Calculated properties

Formula & Method & Remark & Result \\
\hline
Mo(110) with adsorbed MoO$_{2}$(C$_{2}$H$_{5}$)Cl & optB88-vdW//rev-vdW-DF2 & the same calculation in rev-vdW-DF2 missed its lab check & formation energy (against Mo(s), CH4(g), HCl(g), H2O(g) and H2(g)) -3.21 eV \\
CHNH adsorbed on the Al/Rh-terminated RhAl(110) surface & RPBE//rev-vdW-DF2 & the same calculation in rev-vdW-DF2 missed its lab check & formation energy (against CH4(g), NH3(g) and H2(g)) 2.06 eV \\